Computed values

Q: What does mBEEF give for TiFe$_{4}$Zn in F-43m, No. 216 (remark: doubtful)?
A: The calculated energy gap is 0.00 eV.

Task: estimate the HSE result for Rb2MoOCl5 in I4mm.
Answer: calculated energy gap 2.66 eV

Task: estimate the HSE result for Zn$_{3}$CdSn$_{2}$O$_{6}$ in P4mm, No. 99 (remark: doubtful: it includes the strain energy of another functional's geometry).
Answer: formation enthalpy -1.01 eV/atom

Q: What does GW (G₀W₀@HSE06) give for Co$_{4}$AsP$_{3}$O$_{4}$ in Cm, No. 8?
A: The calculated minimum direct energy gap is 2.409 eV.

Task: estimate the r²SCAN result for Cd$_{4}$SSe$_{2}$Te in P-4m2, No. 115 (+0.5% [001] uniaxial strain).
Answer: average electron effective mass 0.10 m0

Q: What does GGA-PBEsol give for SrTlO$_{6}$I in P312, No. 149 (-3% [1-100] uniaxial strain)?
A: The calculated minimum direct energy gap is 1.735 eV.

Q: What does GGA-PBEsol give for Ca$_{4}$Ti$_{3}$O$_{10}$ in I4/mmm, No. 139?
A: The directional harmonic mean hole mass ⟨1/m$_{h}$*⟩⁻¹ is 1.258 m0.

Task: estimate the GGA-PBEsol result for TaV$_{3}$Ir$_{2}$Co$_{4}$ in Pmn2$_{1}$, No. 31.
Answer: volume 12.3 Å³ per atom

Task: estimate the rev-vdW-DF2 result for TiPt$_{2}$S$_{5}$Se in P3m1, No. 156 (ε$_{biax}$ = +2% in the (0001) plane, all other strains zero).
Answer: energy relative to the unstrained structure 9.198 meV atom⁻¹ and average in-plane stress (σ$_{xx}$ + σ$_{yy}$)/2 (tensile > 0) 3.936 GPa

Q: What does TASK give for CoFe$_{7}$ in Fm-3m, No. 225?
A: The magnetization M is 2.77 μB/atom.

Q: What does r²SCAN give for Ag4IrCu3 in C2/m?
A: The formation enthalpy is 0.23 eV/atom.

Q: What does LAK give for molybdenum mononitride (MoN) in Pnma, No. 62 (-2.4% [001] uniaxial strain)?
A: The DOS within ~0.2 eV of E$_{F}$ is 0.359 states/eV per atom.

Task: estimate the GW (G₀W₀@HSE06) result for ScGaN$_{2}$ in R-3m, No. 166.
Answer: calculated minimum direct energy gap 4.318 eV

Q: What does GGA-PBEsol give for Sc2PdGa2 in P4/mbm?
A: The min. optical phonon freq. at Γ (imag. as negative) is 80.74 cm⁻¹.

Q: What does HSE give for La2CoPtC in P4/mmm (remark: without LO-TO splitting)?
A: The maximum zone-center phonon frequency (no LO-TO splitting) is 763 cm⁻¹.

Q: What does PET-OMat-S (machine-learned potential) give for V$_{2}$Ir in I4/mmm, No. 139?
A: The min. optical phonon freq. at Γ (imag. as negative) is 166.6 cm⁻¹.